Calculated properties

- Zr3HfMg2N6 (P-1): r2SCAN meta-GGA reflectance difference between polarizations at 555 nm 11 points
- HfBa2KTe5 (Cmcm): r2SCAN+rVV10 reflectance difference between polarizations at 555 nm 12 points
- Bi7Ba3K4O21 (R-3m): r2SCAN+rVV10 reflectance difference between polarizations at 555 nm 0 points
- Sc4Ca3Li2O8 (P-3m1): r2SCAN meta-GGA reflectance difference between polarizations at 555 nm 1 points
- Ti8Li5O16 (R-3m): r2SCAN meta-GGA reflectance difference between polarizations at 555 nm 1 points
- Sn2Na4P2Cl3 (R-3m): r2SCAN meta-GGA reflectance difference between polarizations at 555 nm 3 points
- Sc20Zr7N26 (R3m), wavelength: 555, thickness: 200: r2SCAN meta-GGA reflectance difference between polarizations at 555 nm 0 points
- Ti2O2N (C2/m), wavelength: 555, thickness: 200: GGA-PBEsol reflectance difference between polarizations at 555 nm 28 points
- TiScN2 (R-3m): r2SCAN meta-GGA reflectance difference between polarizations at 555 nm 2 points
- Cu2SeS (P4/nmm): r2SCAN meta-GGA reflectance difference between polarizations at 555 nm 3 points
- Ti7O9N2 (C2/m), wavelength: 555, thickness: 200: r2SCAN meta-GGA reflectance difference between polarizations at 555 nm 3 points
- Zn3Cu11GeS15 (Cm), wavelength: 555, thickness: 200: r2SCAN meta-GGA reflectance difference between polarizations at 555 nm 1 points
- Ba3C6NF2 (R3m): r2SCAN meta-GGA reflectance difference between polarizations at 555 nm 10 points
- Sc2Ca3S5 (R-3m): r2SCAN meta-GGA reflectance difference between polarizations at 555 nm 37 points
- Ni4Hg4OF13 (F-43m): r2SCAN meta-GGA reflectance difference between polarizations at 555 nm 1 points
- Li2Ca6Sc4O11 (P-3m1): r2SCAN meta-GGA reflectance difference between polarizations at 555 nm 7 points